Computed values

According to r2SCAN meta-GGA, ordered HgS0.5Te0.5 [R3m, rhombohedral] has a lowest zone-center optical phonon frequency (negative if imaginary) of 16.12 cm-1. At the DFT-LDA level, Cd2ZnS2Se [I-4m2, tetragonal] (+0.5% (001) biaxial strain) shows a lowest zone-center optical phonon frequency (negative if imaginary) of 39.63 cm-1. At the GGA-PBEsol level, ThGa2 [P6/mmm] (-1.5% biaxial strain in the (0001) plane) shows a lowest zone-center optical phonon frequency (negative if imaginary) of 33.57 cm-1. At the GGA-PBE level, HfLi [P-6m2, hexagonal] shows a lowest zone-center optical phonon frequency (negative if imaginary) of 123.6 cm-1.